Computed values

| formula | symmetry | case | method | V/N [Å³/atom] |
|---|---|---|---|---|
| Ta3Ti2W3 | Immm | -0.8% uniaxial strain along [001] | PET-MAD-S 1.6 (machine-learned potential) | 16.9 |
| Pd7V | I4/mmm | - | GFN1-xTB (tight binding) | 14.9 |